Simulation summary

r2SCAN run on regular Hf atom (as a self-trapping site) near the interface of amorphous HfO2 on amorphous InGaZn4O7, 0.6 Å into the amorphous HfO2 from interface 1, at a site bonded to 5 O, Fermi level at the VBM of amorphous InGaZn4O7 (remark: one site in one model; not checked against measurements) finished: formation energy from the neutral site as built (charge 0) = 0.00 eV
HSE06 run on a regular Hf atom (as a self-trapping site) near the interface of La-doped HfO2/SiO2 on Si(001), 0.7 Å into the amorphous HfO2 from interface 2, the first interface of SiO2 with HfO2, at a site bonded to 5 O, Fermi level at the VBM of Si (remark: one site in one model; not checked against measurements) finished: formation energy from the neutral site as built (charge 0) = 0.00 eV
HSE06 run on a regular O atom (as a self-trapping site) near the interface of SiO2 on the polar faces of 4H-SiC, 1.0 Å into the amorphous SiO2 from interface 1, the Si face, (0001), of 4H-SiC against SiO2, at a site bonded to 2 Si, Fermi level at the VBM of 4H-SiC (remark: one site in one model; not checked against measurements) finished: formation energy from the neutral site as built (charge 0) = 0.00 eV
HSE06 run on regular O atom (as a self-trapping site) near the interface of SiO2 on Si3N4, 2.5 Å into the amorphous SiO2 from interface 1, at a site bonded to 2 Si, Fermi level at the VBM of amorphous Si3N4 (remark: one site in one model; not checked against measurements) finished: formation energy from the neutral site as built (charge 0) = 0.00 eV